Calculated properties

We ran RPBE//rev-vdW-DF2 on the dissociation of adsorbed CH2C(CH2)NH into adsorbed CH2C(CH2)N and H on the Hf/N-terminated HfN(100) surface and found that its forward activation barrier from the adsorbed reactant is 1.62 eV.

When the SiH3Cl* → SiH3* + Cl* step on a NiSi(111) slab with Ni/Si termination and 1.3 iPr-amd per nm² already adsorbed (1.54 nm² cell, iPr-amd: N,N'-diisopropylacetamidinate) is calculated with optB88-vdW//rev-vdW-DF2 (remark: the same calculation in rev-vdW-DF2 missed its lab check on clean surfaces' barriers; an adsorbed state may be short-lived; only an estimate, as no saddle converged), the forward activation barrier from the adsorbed reactant is 0.39 eV.

When an oxygen monovacancy next to substitutional aluminum on the scandium site in cubic scandium(III) oxide (most stable geometry for each charge state) is calculated with DD-r²SCAN (remark: not checked against measurements), the relaxation volume in charge state 0 is -7.7 Å3, the minimum dE_f/dε over defect orientations for biaxial tensile strain in the (001) plane, charge state 0 is 84 meV/%, the largest (most positive or least negative) strain derivative of the formation energy among defect orientations, (001) biaxial tension, q = 0 is 122 meV/%, the minimum ∂E_form/∂ε over orientations, uniaxial tension along [110] with lateral relaxation, charge state 0 is 28 meV/% and the strain derivative of the defect formation energy for uniaxial stress along [110] (tensile strain positive), charge state 0, maximum over defect orientations is 62 meV/%.

When near-interface Sn_Ga in a-SiO2/a-InGaZnO4 (model 2) (d = 4.8 Å from interface 1 into a-InGaZnO4, local coordination 5 × O) is calculated with TASK (remark: one site in one model; shallow levels aren't counted), the stable defect charge from VBM to CBM of amorphous InGaZnO4 is 1 e.

We ran HSE06 on r²SCAN geometries on an O atom (bonded to 2 In and 1 Ga; 2.75 Å from the defect) at an O vacancy holding two H (charge 0; as two H on metals; the missing O was bonded to 3 In and 1 Ga; nearest metals In at 2.1 Å, Ga at 2.2 Å, In at 2.4 Å, In at 2.4 Å and Ga at 3.7 Å) in amorphous In-Ga-Zn oxide (In:Ga:Zn = 3:2:1) (remark: such values missed their lab check; a learned potential made the glass) and found that its electric quadrupole coupling constant C_Q of the O-17 nucleus is 5.34 MHz.

We ran RPBE//rev-vdW-DF2 on the reaction Al(N(CH3)2)2(EtCp)* → Al(N(CH3)2)(EtCp)* + N(CH3)2* on Al/Ru-terminated RuAl(110) and found that its ETS − E(gas-phase reactant) is 0.13 eV.

We ran HSE on substitutional copper on the aluminum site in tetragonal ordered In0.5Al0.5P [P-4m2] (remark: this method missed its lab check on levels) and found that its E_ZPL (electron capture, initial charge -1) is 1.22 eV, its Franck-Condon shift dFC for capture of an electron by a center of charge -1 is 0.15 eV, its average phonon energy ⟨ħω⟩ for electron trapping at a defect of charge -1 is 30 meV, its lower bound to the Huang-Rhys S factor for electron capture at a centre in charge state -1 is 5.0, its classical electron capture barrier for charge state -1 is 1.88 eV and its peak emission energy Eem for electron capture at charge -1 (if radiative) is 1.07 eV.

We ran GGA-PBEsol on an isolated Ni adatom on Pt(111) under 3% biaxial tensile strain and found that its distance to the closest Pt atom at the energetically most favorable site is 2.36 Å, its height h at the preferred adsorption site, above the top atom of the clean surface is 1.49 Å, its atoms-in-molecules (AIM) charge at the lowest-energy site is 0.31 e, its unsigned Hirshfeld spin moment of the adatom in its ground-state adsorption site is 0.32 μ_B and its ΔE_hcp-fcc is 0.108 eV.

We ran r²SCAN molecular dynamics on the recoil ejection of O from the surface of clean Al(100) surface after addition of 3.1 O/nm² (outermost surface O, 3-fold coordinated to Al, one run after a 10.07 eV kick straight out along the normal, lateral cell area 1.27 nm², 0 K) and found that its O kinetic energy perpendicular to the surface at 57.08 fs is 1.14 eV, its O kinetic energy perpendicular to the surface at 71.85 fs is 0.88 eV and its O kinetic energy perpendicular to the surface at 88.15 fs is 0.73 eV.

When the gas-phase abstraction Ni(Me-amd)2 + OH → Ni(CH3NC(CH2)NCH3)(Me-amd) + H2O (Me-amd: N,N'-dimethylacetamidinate) is calculated with transition-state theory with Eckart tunneling on PW6B95-D3(BJ)//ωB97X-D3(BJ) (remark: not checked against measurements; overstated, as the saddle lies below the reactants), the log10(k∞/cm³ molecule⁻¹ s⁻¹) at 100 °C is -9.3, the log10(k∞/cm³ molecule⁻¹ s⁻¹) at 200 °C is -9.2, the log10(k∞/cm³ molecule⁻¹ s⁻¹) at 300 °C is -9.4 and the log10(k∞/cm³ molecule⁻¹ s⁻¹) at 400 °C is -9.9.

We ran HSE06 ΔSCF on an O atom (bonded to 2 Ge at 1.77 to 1.80 Å with an angle of 134°; 3.5 Å from the defect's centre; 0.3 Å into the Ge from the interface) at a Ge dangling bond (backed by three Ge) (charge -1; 2.0 Å into the Ge from the interface) in a stack of GeO2 on Ge(001) (model 2) (remark: atoms' shifts narrowly missed their lab check; one small model of the interface) and found that its O 1s core-level shift (CLS) referenced to the same atom in the defect-free cell is -0.43 eV.

We ran HSE on a substitutional zinc atom next to a substitutional aluminum atom in diamond cubic elemental silicon [Fd-3m] (most stable geometry for each charge state) and found that its lowest principal value of the elastic dipole tensor for q = -1, EF = E_VBM (positive = expansive) is -4.2 eV, its intermediate principal double-force moment of the defect (elastic dipole, positive = expansive), charge -1, Fermi level at the top of the valence band is 9.9 eV and its maximum eigenvalue of the elastic dipole tensor Pij for q = -1 and EF = E_VBM (positive = expansive) is 9.9 eV.

We ran r²SCAN on a Ga atom (bonded to 4 O; 3.86 Å from the defect) at an O vacancy holding two H (charge 0; as two H on metals; the missing O was bonded to 2 Ga and 1 Zn; nearest metals Ga at 1.8 Å, Zn at 2.0 Å, Zn at 3.0 Å, Zn at 3.1 Å and Ga at 3.2 Å) in amorphous Ga-Zn oxide (Ga:Zn = 1:1) (remark: such values missed their lab check; a learned potential made the glass; includes a lasting rearrangement of the glass) and found that its C_Q(⁷¹Ga) is 5.3 MHz and its EFG asymmetry parameter η is 0.48.

We ran r²SCAN on a free-standing 0.36 nm thick (101) film of Os2Al3 [I4/mmm] (6 atomic layers, both faces Al-terminated and cut 0.59 Å above the next Al layer, 300 K, current along [010]) (remark: not checked against measurements) and found that its ballistic conductance per unit width G/W is 2.72 G₀/nm, its Sharvin conductance per unit area is 0.579 ×10¹⁵ S/m², its (G_bal/A)/(G_bal/A)_bulk is 1.08 and its conductivity normalised by its bulk value at the same constant τ is 0.593.

We ran r²SCAN on a Ga atom (bonded to 4 O; 2.31 Å from the defect) at an O vacancy (charge +2; the missing O was bonded to 3 Ga; nearest metals Ga at 1.9 Å, Ga at 2.2 Å, Ga at 2.3 Å, Ga at 3.0 Å and Ga at 3.5 Å) in amorphous gallium-zinc oxide (5:1 Ga:Zn) (remark: not checked against measurements; a learned potential made the glass; without the cell's charged background, about 0.2 eV higher per unit of positive charge; with the core hole its sign may differ) and found that its Ga 1s BE shift (initial state only) vs. mean Ga BE of the defect-free film is 0.15 eV and its initial-state gallium 1s core-electron binding energy minus that of the same atom without the defect is 0.52 eV.

When ruthenium at an interstitial site in tetragonal ordered AlSb0.5As0.5 [P-4m2] (ordered alloy) is calculated with r²SCAN+rVV10 with HSE06 band edges (remark: a lower state may be missing; a charge may not be stable), the highest stable charge q is 2 e.

When substitutional gold on the carbon site in 3C-carborundum [F-43m] (charge +1, defect conc. 1E20 cm-3, w/o free-carrier scattering) is calculated with HSE06 (partly with r²SCAN force constants) + T-matrix and Boltzmann transport (remark: the same calculation in r2SCAN missed its lab check on dopants that give free carriers; rough, as its electronic state depends on the k-points; the force constants are rough), the average mass-only phonon-defect scattering rate at 2 THz is 4.8 ns⁻¹, the average mass-only phonon-defect scattering rate at 3 THz is 68 ns⁻¹, the average mass-only phonon-defect scattering rate at 4 THz is 860 ns⁻¹, the average mass-only phonon-defect scattering rate at 6 THz is 130 ns⁻¹, the average mass-only phonon-defect scattering rate at 8 THz is 66 ns⁻¹ and the average mass-only phonon-defect scattering rate at 12 THz is 78 ns⁻¹.

When interstitial Zr in amorphous Ni60Nb40 (inserted into the largest voids, then relaxed, average over sites) is calculated with RPBE on r²SCAN geometries (remark: not checked against measurements; a learned potential made the glass), the heat of solution relative to bulk Zr is 0.75 eV.

We ran r²SCAN+rVV10//rev-vdW-DF2 on the reaction C2H5* + O* → CH3CH* + OH* on Rh(100) (remark: not checked against measurements) and found that its reaction energy with each species adsorbed separately is -0.39 eV.

When the reaction Ir(C2H4)2(acac)(g) + 43/2 O3(g) → Ir(s) + 7 CO2(g) + 2 CO(g) + 43/2 O2(g) + 15/2 H2O(g) (acac: acetylacetonate) is calculated with CCSD(T) with measured sublimation enthalpies, the change in enthalpy on reaction, ΔH, at 298 K is -80.45 eV.

When C on O's site next to Sc on Hf's site in HfO2 [Pca21] (in its lowest form at each charge) is calculated with DD-r²SCAN (remark: not checked against measurements), the trace of the relaxation volume tensor for q = +2, EF at the VBM is 4.4 Å3 and the charge-state +2 relaxation volume, Fermi level pinned to the conduction band edge is 8.1 Å3.

We ran r²SCAN+rVV10 with PBEsol's Born charges and ε∞ on rock-salt MgO with 1 Zn for Mg in 16 formula units (stress-free, space group Im-3m, pseudocubic axes a ≤ b ≤ c, single domain at 0 K and fixed strain) (remark: not checked against measurements; r2SCAN+rVV10 misses the rise in permittivity seen in real (Be,Mg)O films) and found that its c-axis relative permittivity between −1 and +1 MV/cm is 9.96, its induced polarization along c at 1 MV/cm is 0.79 μC/cm² and its stored energy density at 1 MV/cm along the c axis is 0.40 J/cm³.

We ran rev-vdW-DF2 on a H-WTe2 monolayer on a polar monolayer of CuInP2S6 (√3×√3 on 1×1 cells, rotated by 30°, the polar layer strained to fit, the polar layer's dipole away from H-WTe2, which lies on its side without the Cu) (remark: not checked against measurements; sensitive to the choice of valence shells) and found that its interlayer binding energy per unit area is 19.99 meV/Å^2 and its distance from the top atomic plane of the lower layer to the bottom atomic plane of the upper layer is 3.290 Å.

When interstitial tin diffusion in orthorhombic zirconium disilicide [Cmcm] (lattice parameters ordered b > a > c) is calculated with optB86b-vdW on r²SCAN geometries (remark: not checked against measurements), the Em in the (010) plane is 1.99 eV, the activation energy for migration in three dimensions is 2.77 eV and the solution energy at the highest saddle point, relative to bulk Sn is 5.91 eV.

We ran LC-ωPBE-D3(BJ)/SMD//B3LYP-D4 on the aqueous cleavage of the Ti-N bond of Ti(OH)3-NH2 (a cluster model of the oxidised surface of a nitride of Ti) by H2O2 (keeping its O-O bond) (3 further explicit waters, etchant at 1 mol/L, a path on which the metal first binds the new group) (remark: this method missed its lab check; includes the metal's uptake of water; the metal may hold too few waters) and found that its relative Gibbs energy of the pre-reactive complex (25 °C, separated reactants as zero) is -3.4 kJ mol⁻¹, its free-energy difference at 25 °C (first intermediate, with the bond intact and a non-water entering group attached to the metal, minus separated reactants) is -1.7 kJ mol⁻¹, its Gibbs energy ΔG at 25 °C of transition state 2 (2 hydrogen transfers) referenced to infinitely separated reactants is 18.6 kJ mol⁻¹ and its ΔG‡ of TS4 (Ti–N bond scission) measured from the separated reactants at 25 °C is -3.1 kJ mol⁻¹.

We ran RPBE//r²SCAN+rVV10 on the reaction CH4(g) → CH3* + H* (dissociative adsorption; CH3 goes to the In adatom and H to the N rest atom) at an adatom and the nearest rest atom (bare In and bare N) on bare InN(000-1)-2×2 surface with In adatoms (1.30 nm² surface cell) (remark: not checked against measurements) and found that its adsorption energy before reaction, E(adsorbed) − E(separated) is 0.07 eV and its reaction energy ΔE, separated reactants → product is -1.85 eV.

When Ni(iPr-amd)2 adsorbed on Al/Ni-terminated NiAl(110) precovered with 8.5 H per nm² (1.64 nm² cell, iPr-amd: N,N'-diisopropylacetamidinate) is calculated with rev-vdW-DF2 (remark: this method missed its lab check on clean surfaces), the Ead (negative = bound) is -1.52 eV and the ΔΔE_ads vs. clean surface (positive = weaker binding) is 0.55 eV.

When the reaction Ru(MeCp)2* → Ru(cyclo[C(CH2)CHCHCHCH])(MeCp)* + H* on Ru(0001) precovered with 7.5 CO per nm² (surface cell area 1.59 nm²) is calculated with harmonic transition-state theory on RPBE//rev-vdW-DF2 (remark: may be too fast, as any rise to the separated fragments isn't counted; the reactant is unbound in this method, so this means little), the log10 kf(200 °C) in s⁻¹ is 8.8, the log10 kf(300 °C) in s⁻¹ is 9.4 and the log10 kf(400 °C) in s⁻¹ is 9.9.

When substitutional hafnium on the aluminum site next to substitutional calcium on the aluminum site in w-aluminium nitride (charge -1, spin 1/2, about C1 symmetry, nucleus: N with 4 Al at 1.87 to 1.90 Å, 3.59 Å from the atom with the most spin) is calculated with PBEsol on HSE06 geometries, the ¹⁴N isotropic hyperfine coupling constant is 22.2 MHz, the dipolar hyperfine coupling T of ¹⁴N (A∥ = A_iso + 2T) is 1.18 MHz, the ¹⁴N NQCC is -0.27 MHz and the local spin population from Voronoi analysis is 0.038 electrons.

When the band of the torsion of OH bonded to Ga (mixed with the bend of OH bonded to In and Zr; 2 modes per cell) at the reacting site after the step O-ZrCl3* + H2O → O-ZrCl2(OH)* + HCl (earlier: ZrCl4 binds at O-H and loses Cl as HCl) on amorphous InGaZnO4 with a surface OH density of 6.9 nm⁻² (cell area 1.2 nm²) is calculated with rev-vdW-DF2 (remark: such values missed their lab check in r2SCAN+rVV10; one small patch, and a learned potential made the glass; other bonds also changed, which the equation doesn't show; the product may have lower forms), the intensity-weighted band centre (harmonic) is 459 cm⁻¹.

When an In atom (bonded to 5 O; to 6 O without the defect; 3.97 Å from the defect) at interstitial H (charge -1; as a hydroxyl; nearest metals In at 2.3 Å, In at 2.7 Å, In at 2.7 Å, In at 2.8 Å and In at 3.1 Å) in non-crystalline In2O3 is calculated with HSE06 on r²SCAN geometries (remark: such values missed their lab check, which had only other elements; a learned potential made the glass; it may ionize in a larger cell; metals trap two of the electrons, and in HSE06 such forms are almost never as stable as charge +1; includes a lasting rearrangement of the glass), the nuclear quadrupole interaction constant C_Q(¹¹⁵In) is -210 MHz.

When an O atom (bonded to 1 Ga and 3 Zn; 2.74 Å from the defect) at interstitial H (charge -1; as H on metal; nearest metals Zn at 1.6 Å, Zn at 2.0 Å, Zn at 2.4 Å, Ga at 2.5 Å and Ga at 2.9 Å) in amorphous gallium-zinc oxide (1:2 Ga:Zn) is calculated with LAK on r²SCAN geometries (remark: such values missed their lab check; a learned potential made the glass; usually not the lowest form at this charge; includes a lasting rearrangement of the glass), the electric quadrupole coupling constant C_Q of the O-17 nucleus is -2.41 MHz.